First-principles data

r2SCAN+U predicts that BaCrP₂O₈ (space group P-3) has an electron mass (in the ab plane) of 1.6 m_e and an electron mass (along c) of 27 m_e.
r2SCAN meta-GGA predicts that ZrCuAl2 (space group P4/mmm) has an electrons per atom (filled shells, Zr 4d) of 3.5, a band centre from the Fermi level (filled shells, Zr 4d) of -2.08 eV, an electrons per atom (filled shells, Cu 3d) of 9.7, a band centre from the Fermi level (filled shells, Cu 3d) of -3.06 eV, an electrons per atom (filled shells, Al 3p) of 2.2 and a band centre from the Fermi level (filled shells, Al 3p) of -3.09 eV.
r2SCAN meta-GGA predicts that Cu₃Ir (space group P4/nmm) has a states at the Fermi level per eV per atom of its element (Ir 5d) of 0.71 and a states at the Fermi level per eV per atom of its element (Cu 3d) of 0.11.
r2SCAN meta-GGA predicts that In2Cr2TiS6 (space group C2/m) has a distance to the next valence band of its spin of 0.66 eV.
r2SCAN meta-GGA predicts that RhMnNbTi (space group P4mm) has a states at the Fermi level of 0.45 per eV per atom.
r2SCAN+rVV10 predicts that LiC₃O₃N₃H₃Cl (space group R3m) has a field gradient Vzz (Cl) of -0.98 ×10²¹ V/m², a field gradient's asymmetry (Cl) of 0.00, a quadrupole coupling size (Cl) of 1.93 MHz and a highest NQR line (Cl) of 0.967 MHz.
r2SCAN meta-GGA gives Ir₄TaY₂Ge₃ (space group P-4m2) an elastic constant (C11) of 230 GPa, an elastic constant (C12) of 154 GPa, an elastic constant (C13) of 146 GPa, an elastic constant (C33) of 264 GPa, an elastic constant (C44) of 44.9 GPa and an elastic constant (C66) of 85.3 GPa.
r2SCAN+rVV10 gives MgCeNa₂Te₄ (space group P2/m) an electron density of states mass of 37 m_e, an effective density of conduction states at 300 K of 5.7e+21 per cm³, a distance to the next conduction band of 0.00 eV, a hole mass of 1.6 m_e, a hole density of states mass of 4.1 m_e and an effective density of valence states at 300 K of 2.1e+20 per cm³.